crystal & space group & method & remark & formation energy [eV per atom] \\
\hline
As3 Sn1 & Pmm2 & PBEsol+D3(BJ) & - & -0.03 \\
Gd3 Na2 Rb1 S6 & C2/m & HSE06 & - & -1.98 \\
Ag2 Au1 F2 S1 & C2/c & PBEsol & - & -0.54 \\
Br5 Cl1 Rb2 Ru1 & I4mm & mBEEF & doubtful: the cell isn't fully relaxed & -1.26 \\